Simulation summary

Compound	System	Method	Si-F distance at the transition state (a bond that the reaction forms) [Å]	O-H bond length at the saddle point, shorter of two new bonds [Å]	O-H distance at the TS (longer of the two bonds formed) [Å]	Scissile F–H bond length in the transition structure [Å]	Scissile O–H bond length in the transition structure [Å]	Scissile Si–O bond length in the transition structure [Å]
α-cristobalite SiO$_{2}$(101) surface with 4.9 single silanols/nm²	etch step (*O)SiF2(CH3) + HF(g) + H2O(g) → *OH + H2O(g) + SiF3(CH3)(g) (HF breaking the last Si-O back bond, with H2O as the proton's relay), lateral cell size: 1.63 nm²	r2SCAN+rVV10	1.64	0.96	1.05	2.10	1.45	1.92